DFT results

## Na4SiCO6 (C2)
DFT-PBE results
average nearest-neighbor distance at the 4-coordinate Na site: 2.422 angstrom

## NaBO2 (No. 14)
DFT-PBEsol results
average nearest-neighbor distance at the 4-coordinate Na site: 2.313 angstrom